* monoclinic Ba<sub>3</sub>In<sub>2</sub>P<sub>4</sub> (No. 15): AMSET without the carriers' screening of phonons (r2SCAN's bands fitted to HSE06's, with spin-orbit coupling) ratio of POP to total scattering rate for electrons in the pristine crystal at T = 600 K 97 %, AMSET peak σS² along the most favourable axis divided by σS² along the least favourable axis at equal n-type doping and 600 K 1.6, AMSET power factor at 600 K and optimal electron doping along the most favourable axis 10.4 μW/(cm K²), electrical conductivity σ calculated with AMSET for 10¹⁹ cm⁻³ electron doping at 600 K 11 S/cm, μ<sub>e</sub> (n = 10¹⁹ cm⁻³, 600 K, AMSET) 7 cm² V⁻¹ s⁻¹
* chalcopyrite cadmium germanium diphosphide (No. 122), temperature: 600, bands: hse06, carriers: electrons, doping: 19: AMSET without the carriers' screening of phonons (r2SCAN's bands fitted to HSE06's, with spin-orbit coupling) ratio of POP to total scattering rate for electrons in the pristine crystal at T = 600 K 89 %, intrinsic electron–polar-phonon scattering rate at 600 K 17.1 per ps, electrical conductivity σ calculated with AMSET for 10¹⁹ cm⁻³ electron doping at 600 K 456 S/cm, Seebeck coefficient calculated with AMSET at 600 K and an electron concentration of 10¹⁹ cm⁻³ -167 uV/K
* orthorhombic Cd<sub>2</sub>ZnTe<sub>2</sub>Se (No. 36): AMSET without the carriers' screening of phonons (r2SCAN's bands fitted to HSE06's, with spin-orbit coupling) ratio of POP to total scattering rate for electrons in the pristine crystal at T = 600 K 96 %, AMSET peak σS² along the most favourable axis divided by σS² along the least favourable axis at equal n-type doping and 600 K 1.2, AMSET power factor at 600 K and optimal electron doping along the most favourable axis 5.5 μW/(cm K²), electrical conductivity σ calculated with AMSET for 10¹⁹ cm⁻³ electron doping at 600 K 249 S/cm, μ<sub>e</sub> (n = 10¹⁹ cm⁻³, 600 K, AMSET) 156 cm² V⁻¹ s⁻¹